Simulation summary

Task: estimate the optB88-vdW result for manganese distannide (space group I4/mcm, No. 140) (+1.2% biaxial strain in the (110) plane).
Answer: total magnetic moment per atom 0.87 μ_B/atom

Task: estimate the PET-MAD-S 1.6 (machine-learned potential) result for C₃Ge₃Si₅Zr (space group P3m1, No. 156).
Answer: C11 157.7 GPa, C12 71.63 GPa, C13 105.3 GPa, C33 259.6 GPa and C44 -24.32 GPa

Task: estimate the r2SCAN meta-GGA result for Al₅Co₂Ti (space group P2/m, No. 10).
Answer: ρ 4.557 g/cm³, average nearest-neighbor distance 2.649 Å, cell parameter a 4.511 Å, lattice parameter b 5.574 Å, unit-cell edge length c 4.571 Å and interaxial angle β in the conventional cell 107.6 degrees

Task: estimate the PET-OMAD-S (machine-learned potential) result for BrCl₂Rb (space group R3̄m, No. 166) (+1% biaxial strain in the (0001) plane).
Answer: energy relative to the unstrained structure 0.505 meV/atom and average in-plane stress (tensile positive) 0.263 GPa